First-principles data

Calculations on a Ga atom (bonded to 5 O at 1.87 to 2.08 Å) in amorphous 1:4:1 indium-gallium-zinc oxide (defect-free, quenched sample 4) with r2SCAN (remark: such values missed their lab check; a learned potential made the glass) yield a ⁷¹Ga NMR quadrupolar coupling parameter C_Q of -17.9 MHz and a η (EFG) of 0.31.

Calculations on a Ga atom (bonded to 5 O at 1.84 to 2.08 Å) in amorphous In-Ga oxide (In:Ga = 1:5) (defect-free, quenched sample 7) with HSE06 on r2SCAN geometries (remark: such values missed their lab check; a learned potential made the glass; the sign means little, as η is near 1) yield a ⁷¹Ga NMR quadrupolar coupling parameter C_Q of -22.4 MHz.